Simulation summary

trigonal Te4As3PI4 [P3m1]
functional: r²SCAN+D3(BJ)
lowest optical phonon at the zone centre (negative if imaginary): 58.33 cm⁻¹

tetragonal Mg3TiAg4 [P4/mmm]
functional: HSE06 hybrid DFT
lowest optical phonon at the zone centre (negative if imaginary): 56.17 cm⁻¹